r2SCAN run on InGaZnO₄ in the amorphous phase, O atom (bonded to 3 Ga; 2.86 Å from the defect) at interstitial H (charge +1; as a hydroxyl; nearest metals Ga at 2.4 Å, Ga at 2.7 Å, Zn at 2.7 Å, Ga at 2.8 Å and Ga at 3.2 Å) (remark: not checked against measurements; a learned potential made the glass; includes a lasting rearrangement of the glass; without the cell's charged background, about 0.2 eV higher per unit of positive charge; with the core hole its sign may differ) finished: initial-state O 1s core-level binding energy shift relative to the O average in the defect-free film = -0.01 eV, initial-state chemical shift of the O 1s XPS binding energy from the same atom's defect-free value = -0.09 eV